cubic beryllium mercury sulfide (Be3HgS4) in P-43m, #215, in the Be3HgSe4 lattice by HSE06 -> elastic constant C44 35.22 GPa, Poisson's ratio (Hill average) 0.185, longitudinal speed of sound in a polycrystal 4.845 km/s, transverse speed of sound in a polycrystal 3.012 km/s, elastic Debye temperature 365.0 K